First-principles data

Zn7S4Se3 (R3m), +1.5% biaxial strain in the (0001) plane by DFT (PBEsol) -> unit-cell parameter a 3.928 Å, unit-cell parameter c 66.00 Å, D_calc 4.647 g cm⁻³, mean nearest-neighbour distance 2.361 Å, distance from selenium to the closest atom in its first coordination shell 2.423 Å, distance from selenium to the furthest atom in its first coordination sphere 2.450 Å
MoSeTe (R3m, rhombohedral) by PBE+D3(BJ) -> unit-cell parameter a 3.395 Å, unit-cell parameter c 19.72 Å, D_calc 7.655 g cm⁻³, mean nearest-neighbour distance 2.597 Å, distance from tellurium to the closest atom in its first coordination shell 2.710 Å, distance from tellurium to the furthest atom in its first coordination sphere 2.710 Å
In2Ga2SSe3 (P3m1, trigonal), +0.5% uniaxial strain along [1-100] by PBE+D3(BJ) -> unit-cell parameter a 3.865 Å, unit-cell parameter c 16.15 Å, D_calc 5.088 g cm⁻³, mean nearest-neighbour distance 2.542 Å, distance from indium to the closest atom in its first coordination shell 2.620 Å, distance from indium to the furthest atom in its first coordination sphere 2.626 Å
CdV2As2O10 (Fdd2) by PBE+U -> unit-cell parameter a 11.72 Å, cell length b 17.09 Å, unit-cell parameter c 7.459 Å